Computed values

With scalar-relativistic LDA, we obtain for an isolated pair of neutral Be and Cs atoms (lowest electronic state found, relative to the separate atoms) (remark: not checked against measurements) an interatomic potential at 0.4 Å of 900.2 eV, an interatomic potential at 0.45 Å of 674.5 eV, an interatomic potential at 0.5 Å of 513.8 eV, an interatomic potential at 0.6 Å of 306.1 eV, an interatomic potential at 0.7 Å of 190.1 eV and an interatomic potential at 0.8 Å of 124.3 eV. With scalar-relativistic r2SCAN, we obtain for a neutral Li atom interacting with a neutral Cl atom in vacuum (ΔE = E<sub>pair</sub> − ΣE_atom, lowest electronic state identified) (remark: not checked against measurements) an interatomic potential at 1.2 Å of 6.479 eV, an interatomic potential at 1.3 Å of 2.485 eV, an interatomic potential at 1.4 Å of -0.270 eV and an interatomic potential at 1.5 Å of -2.121 eV. With scalar-relativistic Hartree-Fock, we obtain for a neutral C atom interacting with a neutral Ir atom in vacuum (ΔE = E<sub>pair</sub> − ΣE_atom, lowest electronic state identified) (remark: not checked against measurements) an interatomic potential at 0.2 Å of 7283.5 eV, an interatomic potential at 0.25 Å of 4467.4 eV, an interatomic potential at 0.3 Å of 2922.3 eV, an interatomic potential at 0.35 Å of 1970.6 eV, an interatomic potential at 0.4 Å of 1363.6 eV and an interatomic potential at 0.45 Å of 970.6 eV. Calculations on a neutral Si atom interacting with a neutral Y atom in vacuum (ΔE = E<sub>pair</sub> − ΣE_atom, lowest electronic state identified) with scalar-relativistic Hartree-Fock (remark: not checked against measurements) yield an interatomic potential at 1.8 Å of 4.659 eV, an interatomic potential at 2 Å of 1.856 eV and an interatomic potential at 2.2 Å of 0.087 eV. Calculations on a neutral Si atom interacting with a neutral Cr atom in vacuum (ΔE = E<sub>pair</sub> − ΣE_atom, lowest electronic state identified) with scalar-relativistic ωB97M-V (remark: not checked against measurements) yield an interatomic potential at 0.45 Å of 957.2 eV, an interatomic potential at 0.5 Å of 710.4 eV, an interatomic potential at 0.6 Å of 420.2 eV, an interatomic potential at 0.7 Å of 267.0 eV, an interatomic potential at 0.8 Å of 169.7 eV and an interatomic potential at 0.9 Å of 103.9 eV. With scalar-relativistic LDA, we obtain for an isolated pair of neutral Ar and Re atoms (lowest electronic state found, relative to the separate atoms) (remark: not checked against measurements) an interatomic potential at 0.3 Å of 7795.3 eV, an interatomic potential at 0.35 Å of 5211.4 eV, an interatomic potential at 0.4 Å of 3595.4 eV, an interatomic potential at 0.45 Å of 2526.7 eV, an interatomic potential at 0.5 Å of 1814.0 eV and an interatomic potential at 0.6 Å of 1002.1 eV. Calculations on a neutral Fe atom interacting with a neutral Ga atom in vacuum (ΔE = E<sub>pair</sub> − ΣE_atom, lowest electronic state identified) with scalar-relativistic LDA (remark: not checked against measurements) yield an interatomic potential at 2 Å of -2.158 eV and an interatomic potential at 2.2 Å of -2.678 eV. With scalar-relativistic PBE0, we obtain for a neutral Ti atom interacting with a neutral Sn atom in vacuum (ΔE = E<sub>pair</sub> − ΣE_atom, lowest electronic state identified) (remark: not checked against measurements) an interatomic potential at 0.25 Å of 11216.5 eV, an interatomic potential at 0.3 Å of 7266.5 eV, an interatomic potential at 0.35 Å of 4895.1 eV, an interatomic potential at 0.4 Å of 3429.6 eV, an interatomic potential at 0.45 Å of 2483.3 eV and an interatomic potential at 0.5 Å of 1850.1 eV. With scalar-relativistic CCSD(T), we obtain for a neutral Zr atom interacting with a neutral Sb atom in vacuum (ΔE = E<sub>pair</sub> − ΣE_atom, lowest electronic state identified) (remark: not checked against measurements; less sure, as one determinant describes the pair poorly) an interatomic potential at 1.8 Å of 9.405 eV. With scalar-relativistic MP2, we obtain for a neutral Li atom interacting with a neutral V atom in vacuum (ΔE = E<sub>pair</sub> − ΣE_atom, lowest electronic state identified) (remark: not checked against measurements) an interatomic potential at 1.3 Å of 5.446 eV, an interatomic potential at 1.4 Å of 3.949 eV and an interatomic potential at 1.5 Å of 2.821 eV. Calculations on a neutral He atom interacting with a neutral Re atom in vacuum (ΔE = E<sub>pair</sub> − ΣE_atom, lowest electronic state identified) with scalar-relativistic CCSD(T) (remark: not checked against measurements; lacks spin-orbit coupling, which matters here) yield an interatomic potential at 0.6 Å of 142.6 eV, an interatomic potential at 0.7 Å of 84.20 eV, an interatomic potential at 0.8 Å of 51.64 eV, an interatomic potential at 0.9 Å of 32.39 eV, an interatomic potential at 1 Å of 20.65 eV and an interatomic potential at 1.1 Å of 13.32 eV. With scalar-relativistic r2SCAN, we obtain for a neutral Co atom interacting with a neutral Bi atom in vacuum (ΔE = E<sub>pair</sub> − ΣE_atom, lowest electronic state identified) (remark: not checked against measurements; r2SCAN's free Co atom has a configuration that isn't the lowest in CCSD(T); lacks spin-orbit coupling, which matters here) an interatomic potential at 1 Å of 195.1 eV, an interatomic potential at 1.1 Å of 124.6 eV, an interatomic potential at 1.2 Å of 79.11 eV, an interatomic potential at 1.3 Å of 50.71 eV, an interatomic potential at 1.4 Å of 32.81 eV and an interatomic potential at 1.5 Å of 20.76 eV. With scalar-relativistic CCSD(T), we obtain for a neutral Si atom interacting with a neutral Au atom in vacuum (ΔE = E<sub>pair</sub> − ΣE_atom, lowest electronic state identified) (remark: not checked against measurements) an interatomic potential at 1.8 Å of -0.364 eV and an interatomic potential at 2 Å of -2.429 eV. Calculations on the isolated neutral Mn–Mn diatomic system (ΔE = E<sub>pair</sub> − ΣE_atom, lowest electronic state identified) with scalar-relativistic MP2 (remark: not checked against measurements) yield an interatomic potential at 0.25 Å of 6957.5 eV, an interatomic potential at 0.3 Å of 4451.7 eV, an interatomic potential at 0.35 Å of 3004.0 eV, an interatomic potential at 0.4 Å of 2124.3 eV, an interatomic potential at 0.45 Å of 1538.4 eV and an interatomic potential at 0.5 Å of 1074.8 eV. With scalar-relativistic Hartree-Fock, we obtain for a neutral Mg atom interacting with a neutral Zr atom in vacuum (ΔE = E<sub>pair</sub> − ΣE_atom, lowest electronic state identified) (remark: not checked against measurements) an interatomic potential at 1.8 Å of 6.736 eV, an interatomic potential at 2 Å of 3.664 eV, an interatomic potential at 2.2 Å of 2.009 eV, an interatomic potential at 2.4 Å of 1.009 eV and an interatomic potential at 2.6 Å of 0.429 eV. With scalar-relativistic PBE0, we obtain for a neutral Si atom interacting with a neutral P atom in vacuum (ΔE = E<sub>pair</sub> − ΣE_atom, lowest electronic state identified) (remark: not checked against measurements) an interatomic potential at 0.4 Å of 1030.0 eV, an interatomic potential at 0.45 Å of 778.1 eV, an interatomic potential at 0.5 Å of 573.1 eV, an interatomic potential at 0.6 Å of 324.6 eV, an interatomic potential at 0.7 Å of 196.3 eV and an interatomic potential at 0.8 Å of 125.5 eV. Calculations on an isolated pair of neutral N and Si atoms (lowest electronic state found, relative to the separate atoms) with scalar-relativistic MP2 (remark: not checked against measurements) yield an interatomic potential at 0.1 Å of 7483.3 eV, an interatomic potential at 0.125 Å of 5256.8 eV, an interatomic potential at 0.2 Å of 2359.9 eV, an interatomic potential at 0.25 Å of 1541.7 eV, an interatomic potential at 0.3 Å of 1039.8 eV and an interatomic potential at 0.35 Å of 717.5 eV. With scalar-relativistic MP2, we obtain for a neutral C atom interacting with a neutral Zr atom in vacuum (ΔE = E<sub>pair</sub> − ΣE_atom, lowest electronic state identified) (remark: not checked against measurements) an interatomic potential at 0.125 Å of 11119.0 eV, an interatomic potential at 0.15 Å of 8022.7 eV, an interatomic potential at 0.2 Å of 4681.8 eV, an interatomic potential at 0.25 Å of 3038.0 eV, an interatomic potential at 0.3 Å of 2034.2 eV and an interatomic potential at 0.35 Å of 1393.0 eV. With scalar-relativistic PBE0, we obtain for an isolated pair of neutral Al and Sn atoms (lowest electronic state found, relative to the separate atoms) (remark: not checked against measurements) an interatomic potential at 1.2 Å of 46.51 eV, an interatomic potential at 1.3 Å of 31.48 eV, an interatomic potential at 1.4 Å of 21.45 eV, an interatomic potential at 1.5 Å of 14.51 eV, an interatomic potential at 1.6 Å of 9.598 eV and an interatomic potential at 1.8 Å of 3.565 eV. With scalar-relativistic CCSD(T), we obtain for a neutral Ag atom interacting with a neutral Hg atom in vacuum (ΔE = E<sub>pair</sub> − ΣE_atom, lowest electronic state identified) (remark: not checked against measurements) an interatomic potential at 0.9 Å of 489.2 eV, an interatomic potential at 1.1 Å of 203.8 eV, an interatomic potential at 1.2 Å of 134.2 eV, an interatomic potential at 1.3 Å of 89.19 eV, an interatomic potential at 1.4 Å of 59.26 eV and an interatomic potential at 1.5 Å of 38.65 eV. Calculations on a neutral B atom interacting with a neutral Sn atom in vacuum (ΔE = E<sub>pair</sub> − ΣE_atom, lowest electronic state identified) with scalar-relativistic Hartree-Fock (remark: not checked against measurements) yield an interatomic potential at 0.125 Å of 11361.9 eV, an interatomic potential at 0.15 Å of 8284.5 eV, an interatomic potential at 0.2 Å of 4888.6 eV, an interatomic potential at 0.25 Å of 3077.9 eV, an interatomic potential at 0.3 Å of 2023.4 eV and an interatomic potential at 0.35 Å of 1390.6 eV. Calculations on a neutral S atom interacting with a neutral Cu atom in vacuum (ΔE = E<sub>pair</sub> − ΣE_atom, lowest electronic state identified) with scalar-relativistic ωB97M-V (remark: not checked against measurements) yield an interatomic potential at 1.1 Å of 35.74 eV, an interatomic potential at 1.2 Å of 21.85 eV, an interatomic potential at 1.3 Å of 12.67 eV, an interatomic potential at 1.4 Å of 6.594 eV, an interatomic potential at 1.5 Å of 2.624 eV and an interatomic potential at 1.6 Å of 0.098 eV. Calculations on a neutral Ne atom interacting with a neutral W atom in vacuum (ΔE = E<sub>pair</sub> − ΣE_atom, lowest electronic state identified) with scalar-relativistic MP2 (remark: not checked against measurements; lacks spin-orbit coupling, which matters here) yield an interatomic potential at 1.4 Å of 13.74 eV, an interatomic potential at 1.5 Å of 8.774 eV, an interatomic potential at 1.6 Å of 5.708 eV, an interatomic potential at 1.8 Å of 2.748 eV, an interatomic potential at 2 Å of 1.651 eV and an interatomic potential at 2.2 Å of 0.876 eV. Calculations on a neutral N atom interacting with a neutral Cs atom in vacuum (ΔE = E<sub>pair</sub> − ΣE_atom, lowest electronic state identified) with scalar-relativistic CCSD(T) (remark: not checked against measurements) yield an interatomic potential at 0.5 Å of 790.5 eV, an interatomic potential at 0.6 Å of 454.4 eV, an interatomic potential at 0.7 Å of 278.1 eV, an interatomic potential at 0.8 Å of 176.9 eV, an interatomic potential at 0.9 Å of 112.7 eV and an interatomic potential at 1 Å of 70.18 eV. With scalar-relativistic ωB97M-V, we obtain for an isolated pair of neutral Xe and Ba atoms (lowest electronic state found, relative to the separate atoms) (remark: not checked against measurements) an interatomic potential at 2.4 Å of 4.543 eV, an interatomic potential at 2.6 Å of 2.463 eV, an interatomic potential at 2.8 Å of 1.348 eV, an interatomic potential at 3 Å of 0.759 eV, an interatomic potential at 3.25 Å of 0.395 eV and an interatomic potential at 3.5 Å of 0.221 eV. Calculations on a neutral Zr atom interacting with a neutral Hg atom in vacuum (ΔE = E<sub>pair</sub> − ΣE_atom, lowest electronic state identified) with scalar-relativistic MP2 (remark: not checked against measurements) yield an interatomic potential at 1.5 Å of 33.84 eV, an interatomic potential at 1.6 Å of 23.05 eV, an interatomic potential at 1.8 Å of 10.69 eV, an interatomic potential at 2 Å of 4.802 eV, an interatomic potential at 2.2 Å of 1.978 eV and an interatomic potential at 2.4 Å of 0.682 eV. With scalar-relativistic r2SCAN, we obtain for an isolated pair of neutral K and Zn atoms (lowest electronic state found, relative to the separate atoms) (remark: not checked against measurements) an interatomic potential at 0.2 Å of 10636.8 eV, an interatomic potential at 0.25 Å of 6526.6 eV, an interatomic potential at 0.3 Å of 4198.3 eV, an interatomic potential at 0.35 Å of 2839.9 eV, an interatomic potential at 0.4 Å of 2013.4 eV and an interatomic potential at 0.45 Å of 1477.8 eV. With scalar-relativistic PBE0, we obtain for a neutral Na atom interacting with a neutral Hf atom in vacuum (ΔE = E<sub>pair</sub> − ΣE_atom, lowest electronic state identified) (remark: not checked against measurements; lacks spin-orbit coupling, which matters here) an interatomic potential at 0.9 Å of 138.8 eV, an interatomic potential at 1 Å of 91.88 eV, an interatomic potential at 1.1 Å of 61.81 eV, an interatomic potential at 1.2 Å of 41.79 eV, an interatomic potential at 1.3 Å of 28.30 eV and an interatomic potential at 1.4 Å of 19.31 eV. Calculations on a neutral He atom interacting with a neutral Tl atom in vacuum (ΔE = E<sub>pair</sub> − ΣE_atom, lowest electronic state identified) with scalar-relativistic MP2 (remark: not checked against measurements) yield an interatomic potential at 0.1 Å of 9835.8 eV, an interatomic potential at 0.125 Å of 6694.0 eV, an interatomic potential at 0.15 Å of 4757.8 eV, an interatomic potential at 0.2 Å of 2643.4 eV, an interatomic potential at 0.25 Å of 1632.6 eV and an interatomic potential at 0.3 Å of 1084.2 eV. With scalar-relativistic Hartree-Fock, we obtain for a neutral O atom interacting with a neutral Sb atom in vacuum (ΔE = E<sub>pair</sub> − ΣE_atom, lowest electronic state identified) (remark: not checked against measurements) an interatomic potential at 1.1 Å of 43.71 eV, an interatomic potential at 1.2 Å of 25.11 eV, an interatomic potential at 1.3 Å of 13.56 eV, an interatomic potential at 1.4 Å of 6.654 eV, an interatomic potential at 1.5 Å of 2.741 eV and an interatomic potential at 1.6 Å of 0.725 eV. Calculations on an isolated pair of neutral Cr and Os atoms (lowest electronic state found, relative to the separate atoms) with scalar-relativistic ωB97M-V (remark: not checked against measurements) yield an interatomic potential at 0.3 Å of 10083.1 eV, an interatomic potential at 0.35 Å of 6712.0 eV, an interatomic potential at 0.4 Å of 4560.8 eV, an interatomic potential at 0.45 Å of 3183.6 eV, an interatomic potential at 0.5 Å of 2284.7 eV and an interatomic potential at 0.6 Å of 1243.6 eV. With scalar-relativistic ωB97M-V, we obtain for a neutral O atom interacting with a neutral Mg atom in vacuum (ΔE = E<sub>pair</sub> − ΣE_atom, lowest electronic state identified) (remark: not checked against measurements) an interatomic potential at 0.3 Å of 1021.9 eV, an interatomic potential at 0.35 Å of 705.5 eV, an interatomic potential at 0.4 Å of 495.8 eV, an interatomic potential at 0.45 Å of 354.9 eV, an interatomic potential at 0.5 Å of 258.9 eV and an interatomic potential at 0.6 Å of 145.8 eV.